Calculations on Sr on Hf's site in HfO2 [Pca21] (charge -1, spin 1/2, about C1 symmetry, nucleus: Sr with 8 O at 2.32 to 3.04 Å, part of the defect, 2.33 Å from the atom with the most spin) with PBEsol on HSE06 geometries (remark: this charge is never the stable one; the electron may be partly the host's own) yield an electric quadrupole coupling constant of strontium-87 of -54.3 MHz and a ∫(ρ↑ − ρ↓) dV over the atom's Voronoi cell of 0.021 electrons.